Calculated properties

compound	space group	case	theory	remark	result
GeMgP4SiZn	I-4	-	r2SCAN	-	C44 59.32 GPa; maximum zone-centre phonon frequency ω_max of the modelled cell 460.1 cm⁻¹; MgZnSi2P4–MgZnGe2P4 mixing energy (I-4 endmembers as reference) 1.651 meV per atom; polycrystalline Poisson's ratio ν (Hill average) 0.269; longitudinal wave speed cL in a polycrystal 6.653 km s⁻¹; shear sound speed (polycrystalline) 3.740 km s⁻¹
Cu4GeHf3Si	P-6	-	r2SCAN	-	volume per atom 15.1 Å³ per atom
Y5InAl2	Fmmm	neutral In-on-Al antisite, 32-atom cell	HSE12s	-	electronic density of states near the Fermi level (within about 0.4 eV) 0.732 states/eV per atom
AlAsGa3P3(100) surface	Pmm2	9.7 Å thick film	HSE06	-	surface energy per unit area 0.85 J/m^2
CdMgSSe(010) surface	Pmc21	14.4 Å thick film	PBEsol	-	valence band maximum below the vacuum level 6.13 eV
Hg2SeTe(100) surface	Pmn21	9.0 Å thick film	r2SCAN	-	mean nearest-neighbour distance 2.657 Å; slab thickness between the outermost nuclei 7.491 Å; shortest interatomic distance 2.594 Å
Ag2CdCu3	Cmmm	-	MACE-MPA-0 (machine-learned potential)	doubtful: it relaxed to a cell whose proportions differ from the given one's by over 8%	volume per atom 15.5 Å³ per atom
CdMg2Se2Te(100) surface	Cmc21	13.0 Å thick film	HSE06	-	surface energy per unit area 0.41 J/m^2